Computed values

RbNbO<sub>3</sub> [P4mm]; r²SCAN; mean Bader basin volume (Rb): 23.2 Å³; mean Bader basin volume (Nb): 10.5 Å³; mean Bader basin volume (O): 15.8 Å³
Ba<sub>2</sub>CaCu<sub>3</sub>O<sub>6</sub> [P4/mmm]; r²SCAN+U; mean Bader basin volume (Ba): 23.5 Å³; mean Bader basin volume (Ca): 11.0 Å³; mean Bader basin volume (Cu): 14.2 Å³; mean Bader basin volume (O): 13.0 Å³
Rb<sub>2</sub>KAu<sub>3</sub>Bi<sub>2</sub> [R-3m]; r²SCAN+rVV10; hole mass (in the ab plane): 0.71 m_e; hole mass (along c): 0.34 m_e
Pr2Ni7P4 [Pmn21]; r²SCAN; interband ε2 (3 eV): 9.9; interband ε2 (5 eV): 7.9
MnSeO<sub>3</sub> [Pnma]; r²SCAN+U shifted to the HSE06 gap; onset of direct absorption at 1 per μm: 4.89 eV; computed onset above band gap: 0.18 eV; onset of direct absorption at 10 per μm: 5.17 eV; direct absorption at 589 nm: 0.00 per μm; efficiency of an ideal solar cell 0.5 μm thick by direct absorption: 0.0 %
YRhBi<sub>2</sub> [P4/nmm]; r²SCAN+rVV10; interband ε2 (0.5 eV): 87; interband ε2 (0.75 eV): 65; interband ε2 (1 eV): 34; interband ε2 (1.25 eV): 20; interband ε2 (1.5 eV): 15; interband ε2 (2 eV): 12
HfRhPdGa [I-4m2]; r²SCAN; permittivity at 633 nm (ε1): 11; permittivity at 633 nm (ε2): 22
KPbAlCl<sub>6</sub> [P312]; r²SCAN+rVV10 shifted to the HSE06 gap; onset of direct absorption at 1 per μm: 5.08 eV; computed onset above band gap: 0.12 eV; onset of direct absorption at 10 per μm: 5.30 eV; direct absorption at 589 nm: 0.00 per μm; efficiency of an ideal solar cell 0.5 μm thick by direct absorption: 0.0 %
orthorhombic Y<sub>2</sub>W<sub>3</sub>O<sub>12</sub>; r²SCAN; mean Bader basin volume (Y): 12.8 Å³; mean Bader basin volume (W): 12.1 Å³; mean Bader basin volume (O): 19.9 Å³
C<sub>20</sub>H<sub>16</sub> [P-1]; HSE; computed band gap: 3.71 eV
Ni<sub>5</sub>Si<sub>3</sub> [P6<sub>3</sub>/mcm]; r²SCAN; field gradient Vzz (Si): 3.17 ×10²¹ V/m²; field gradient's asymmetry (Si): 0.24
YbB<sub>2</sub>O<sub>4</sub>Cl [P-1]; r²SCAN; mean electron mass: 22.00 electron masses
ZrTi<sub>2</sub>Ni<sub>4</sub>As<sub>4</sub> [Pm]; r²SCAN; mean Bader charge (Zr): 1.57 e; mean Bader charge (Ti): 1.44 e; mean Bader charge (Ni): -0.19 e; mean Bader charge (As): -0.92 e
La<sub>8</sub>NiIr<sub>3</sub>Au<sub>4</sub> [R-3m]; r²SCAN; interband ε2 (3 eV): 13; interband ε2 (5 eV): 6.4
Sr2Pt6GeP [Pmmn]; r²SCAN; resistivity times mean free path along worst axis: 28.2 ×10⁻¹⁶ Ω m²
KPb<sub>2</sub>LaBr<sub>8</sub> [P2/m]; HSE; computed least direct gap: 3.89 eV; computed band gap with spin-orbit coupling: 3.28 eV; computed least direct gap with spin-orbit coupling: 3.28 eV